Computed values

HSE gives Zn3Rh2Ba in P6/mmm a heat of formation of -0.46 eV atom⁻¹.
r²SCAN gives Hf3Ni in P4/mmm a heat of formation of -0.18 eV atom⁻¹.
r2SCAN+D3(BJ) predicts that PtSrTeO6 in P312 has a heat of formation of -1.60 eV atom⁻¹.
GGA-PBEsol gives ZrHf2GeO8 in I-4 a heat of formation of -3.10 eV atom⁻¹.